DFT results

Calculations on ScCuZnP₂ (space group P3m1, No. 156) with DFT (r2SCAN) yield a V/N of 16.2 Å3/atom.

With DFT (r2SCAN), we obtain for Ta₆Re₄Au (space group I4/mmm, No. 139) a G-modulus of 117 GPa and a Young's modulus (Y) of 305 GPa.

With r2SCAN+rVV10, we obtain for B3PS2 (space group R3m) a ΔEf of -0.44 eV atom⁻¹.

Calculations on Fe₉F₃₁ (space group Amm2, No. 38) with r2SCAN+U yield a total magnetic moment per atom of 0.00 μB per atom.

With DFT (r2SCAN), we obtain for the (102) surface of YCr2ZrO6 (space group P21) an E_surf of 1.12 J/m^2.

With r2SCAN+rVV10, we obtain for Ag₅S₃ (space group P1, No. 1) a ΔEf of -0.07 eV atom⁻¹.

With r2SCAN+rVV10, we obtain for Li₈TeCl₆ (space group Fm3̄m, No. 225) a volumetric mass density of 2.16 g/cm^3, a signed distance to the hull of all other phases (positive above) of 200 meV atom⁻¹ and a cohesive energy per atom of 3.29 eV atom⁻¹.

With r2SCAN+rVV10, we obtain for BaPtCd (space group F4̄3m, No. 216) a V/N of 29.8 Å3/atom.

With DFT (r2SCAN), we obtain for K₂Ba₂GaGe₂ (space group C2/m, No. 12) a total magnetic moment per atom of 0.00 μB per atom.

Calculations on SrTiTeO5 (space group P21/c) with the learned potential PET-MAD, at its own relaxed structure and not DFT's yield a V0 (MLIP-relaxed structure) of 14.82 Å3/atom, an E_f (MLIP energies, MLIP-relaxed geometries) of -2.489 eV atom⁻¹ and a MLIP energy above competing phases (MLIP-relaxed structures) of 84 meV atom⁻¹.

Calculations on WNiCu₂ (space group Pmmn, No. 59) with DFT (r2SCAN) yield a V/N of 12.2 Å3/atom.

With DFT (r2SCAN), we obtain for Ta₆GeBi (space group P4/nmm, No. 129) a volumetric mass density of 14.65 g/cm^3, a signed distance to the hull of all other phases (positive above) of 67 meV atom⁻¹, a cohesive energy per atom of 6.84 eV atom⁻¹ and a N(EF) of 0.60 per eV per atom.

Calculations on YMnTe₃ (space group P1̄, No. 2) with r2SCAN+rVV10 yield a ΔEf of -0.97 eV atom⁻¹.

Calculations on ZrV2O5 (space group Cc) (transition: Néel) with r2SCAN+U fit to orders yield a θCW (fit to energies of magnetic configurations) of 69 K.

With DFT (r2SCAN), we obtain for LaMn4Sb12 (space group Im-3) a volumetric mass density of 6.89 g/cm^3, a signed distance to the hull of all other phases (positive above) of 86 meV atom⁻¹, a cohesive energy per atom of 3.00 eV atom⁻¹ and a N(EF) of 0.40 per eV per atom.

With HSE06+D3, we obtain for Cu₃Si₄CO₁₂F₂ (space group P1̄, No. 2) a bulk modulus calculated with the HSE06 hybrid functional of 49 GPa, a HSE06 shear modulus G of 22 GPa and a HSE06 Young's modulus of 58 GPa.